DFT results

Ba4Ru4As3P [I4mm] | DFT (PBEsol) | bulk modulus B 32 GPa
Hf6CN5 [Cmmm] | PET-MAD-S 1.6 (machine-learned potential) | bulk modulus B 238 GPa
Sc3Cu2AgSe6 [P-31m] | DFT (PBEsol) | bulk modulus B 83 GPa
Ru4Co9Cu [P3m1] | PET-OMat-S (machine-learned potential) | bulk modulus B 194 GPa
MgRuRhSi [F-43m] | DFT (PBEsol) | bulk modulus B 208 GPa
KNaTa2O6 [P4/mmm] | SevenNet-0 (machine-learned potential) | bulk modulus B 189 GPa
Pd4CuIn [C2/m] | DFT (PBEsol) | bulk modulus B 176 GPa
Ta2Nb2Se3S3 [Pm] | DFT (r2SCAN) | bulk modulus B 76 GPa
Ga3AlSe4 [P3m1] | PET-MAD-S 1.6+D3(BJ) (machine-learned potential) | bulk modulus B 32 GPa
Pt2AuPd5 [I4/mmm] | EAM (force field) | bulk modulus B 225 GPa
Sb6S3Se2Te4 [Cm] | PET-OMAD-S+D3(BJ) (machine-learned potential) | bulk modulus B 44 GPa
Y2NiAl4Si2 [I4/mmm] | DFT (PBEsol) | bulk modulus B 101 GPa
Ni2CuAl3 [P4/mmm] | DFT (PBEsol) | bulk modulus B 159 GPa
Mn3CdGe2 [P6/mmm] | DFT (PBEsol) | bulk modulus B 113 GPa
RhCu2Al3 [P4/mmm] | MACE-MPA-0 (machine-learned potential) | bulk modulus B 144 GPa
V5W3 [Cmmm] | HISS | bulk modulus B 256 GPa